crystal  symmetry  system  method  surface formation energy [J/m²]
ScVSi₄ (110)  F222  4.2 Å film  DFT-PBE  1.32